Calculations on BaCaZr2O6 (space group #65) with rigid-ion Morse (force field) yield an energy per atom referenced to form 1 in space group P4/mmm of -8.69 meV per atom.